crystal; symmetry; system; theory; result; experiment
In16OsNb15O48; R3; -; r2SCAN+rVV10; "density 5.54 g/cm³; energy above competing phases 130 meV/atom; cohesive energy 5.86 eV/atom; states at Fermi level 0.07 per eV per atom"; -
iseite (Mn2Mo3O8); -; -; r2SCAN; "density 5.90 g/cm³; energy above competing phases -54 meV/atom; cohesive energy 5.65 eV/atom"; density 5.85 g/cm³ (X-ray lattice constants)
V6PtGa; Pm-3; -; r2SCAN+rVV10; "density 8.75 g/cm³; energy above competing phases 5 meV/atom; cohesive energy 5.20 eV/atom; states at Fermi level 0.92 per eV per atom"; -
ordered Ba0.25Sr0.75SnO3; Pm; -; r2SCAN; "density 6.56 g/cm³; energy above competing phases 10 meV/atom; cohesive energy 5.16 eV/atom"; -
Si8Se7S; P-1; -; r2SCAN+D4; "density 3.87 g/cm³; energy above competing phases 405 meV/atom"; -
ordered Zr0.5Ti0.5S3; Pm; -; r2SCAN+rVV10; "density 3.48 g/cm³; energy above competing phases 17 meV/atom; cohesive energy 4.95 eV/atom"; -
Sc5Ga3; C2/m; -; r2SCAN; "density 4.31 g/cm³; energy above competing phases 9 meV/atom; cohesive energy 4.18 eV/atom; states at Fermi level 0.80 per eV per atom"; -
Sm5Bi4Te; I4/m; -; r2SCAN+rVV10; "density 8.85 g/cm³; energy above competing phases 0 meV/atom; states at Fermi level 0.23 per eV per atom"; -
V54S; P4/mmm; NM calculation; r2SCAN; "density 6.30 g/cm³; cohesive energy 4.66 eV/atom; states at Fermi level 1.425 per eV per atom"; -
Tl2Ca3Cl8; R-3m; -; r2SCAN; "density 3.17 g/cm³; energy above competing phases 22 meV/atom; cohesive energy 3.84 eV/atom"; -
YHf2N3; P63/mmc; -; r2SCAN; "density 10.70 g/cm³; energy above competing phases 121 meV/atom; cohesive energy 7.04 eV/atom; states at Fermi level 0.24 per eV per atom"; -
Gd3Ru2In4; P-6; -; r2SCAN; "density 9.16 g/cm³; energy above competing phases -1 meV/atom; cohesive energy 4.29 eV/atom; states at Fermi level 0.75 per eV per atom"; -
Ta24B6OTe47; Pm; NM calculation; r2SCAN+rVV10; "density 8.47 g/cm³; cohesive energy 5.11 eV/atom; states at Fermi level 0.233 per eV per atom"; -
Ni20Si12N; P-31m; NM calculation; r2SCAN; "density 7.02 g/cm³; cohesive energy 5.05 eV/atom; states at Fermi level 0.357 per eV per atom"; -
CaRu2Al2B; P4/mmm; -; PBEsol; "density 5.34 g/cm³; energy above competing phases 37 meV/atom; states at Fermi level 0.38 per eV per atom"; -
Ti3InC2 MAX phase; -; -; r2SCAN; "density 5.84 g/cm³; energy above competing phases -16 meV/atom; cohesive energy 6.17 eV/atom; states at Fermi level 0.28 per eV per atom"; -
perovskite InCrO3; -; -; r2SCAN+rVV10; "density 6.85 g/cm³; energy above competing phases 33 meV/atom; cohesive energy 5.14 eV/atom"; -
Sr16V7WO32; P-1; -; r2SCAN+U; "density 5.44 g/cm³; energy above competing phases -11 meV/atom; states at Fermi level 0.06 per eV per atom"; -
ordered Ag2Cd0.75Zn0.25SiTe2Se2; C2; -; r2SCAN+rVV10; "density 5.71 g/cm³; energy above competing phases 66 meV/atom; cohesive energy 3.16 eV/atom"; -
LiGaMo2O8; P-1; -; r2SCAN; "density 4.21 g/cm³; energy above competing phases -5 meV/atom; cohesive energy 5.36 eV/atom"; LiGaMo2O8 (phase not stated): density 4.13 g/cm³ (single crystal)
Zr18BeC12; Cm; no spin; r2SCAN; "density 6.21 g/cm³; cohesive energy 7.13 eV/atom; states at Fermi level 0.485 per eV per atom"; -
Nd2PtSi2; C2/m; -; r2SCAN; "density 7.91 g/cm³; energy above competing phases 19 meV/atom; states at Fermi level 0.51 per eV per atom"; -
CoGa2Se4; P-3m1; -; r2SCAN+rVV10; "density 5.51 g/cm³; energy above competing phases 35 meV/atom; cohesive energy 3.67 eV/atom; states at Fermi level 0.16 per eV per atom"; -
Ca7Ir16VO48; P1; -; r2SCAN; "density 7.73 g/cm³; energy above competing phases 81 meV/atom; cohesive energy 5.11 eV/atom"; -